Simulation summary

crystal & space group & method & G [GPa] & E-modulus [GPa] & Poisson ratio & ρ$_{calc}$ [g/cm^3] & inverse volume compressibility [GPa] & universal elastic anisotropy (A$_U$) \\
\hline
monoclinic ordered Ta$_{0.5}$Nb$_{0.5}$W$_2$ & C2/m, No. 12 & r2SCAN meta-GGA & 125 & 325 & 0.30 & 16.9 & 273 & 0.07 \\
orthorhombic AuNiSn$_4$Sr$_2$ & Amm2, No. 38 & r2SCAN meta-GGA & 28.9 & 74.7 & 0.29 & 7.26 & 57.9 & 0.26 \\
trigonal CoGeO$_6$Te & P-31c, No. 163 & r²SCAN+U & 74.5 & 193 & 0.29 & 6.08 & 143 & 0.60 \\
cubic IrO$_6$Sr$_2$Ti & Fm-3m, No. 225 & r2SCAN meta-GGA & 95.6 & 247 & 0.29 & 7.03 & 196 & 0.14 \\
monoclinic C$_6$H$_{14}$AgClN$_2$O$_4$ & P2$_1$/m, No. 11 & r²SCAN+rVV10 & 6.9 & 18.3 & 0.32 & 2.22 & 16.0 & 1.2 \\
Ba4OBr6 & P63mc & r²SCAN+rVV10 & 12.5 & 33.0 & 0.32 & 4.78 & 30.7 & 0.07 \\
monoclinic Pd$_2$Sn$_4$Sr$_3$ & C2/m, No. 12 & r2SCAN meta-GGA & 29.3 & 73.9 & 0.26 & 6.47 & 48.1 & 0.38 \\
YSc6Te8 & Fm-3m & r²SCAN+rVV10 & 38.0 & 94.4 & 0.24 & 5.69 & 61.0 & 0.98 \\
orthorhombic Co$_5$Fe$_3$ & Cmmm, No. 65 & r2SCAN meta-GGA & 109 & 276 & 0.27 & 8.49 & 200 & 0.80 \\
tetragonal AuCu$_4$Zn$_8$ & I4/mmm, No. 139 & r2SCAN meta-GGA & 52.1 & 135 & 0.30 & 9.11 & 111 & 0.37 \\
orthorhombic HfSc$_2$Se$_4$ & Cmmm, No. 65 & r2SCAN meta-GGA & 45.4 & 111 & 0.22 & 6.16 & 67.1 & 0.49 \\
trigonal Ga$_2$LaRh$_2$Y & P-3m1, No. 164 & r2SCAN meta-GGA & 16.3 & 46.2 & 0.42 & 7.57 & 91.1 & 2.0 \\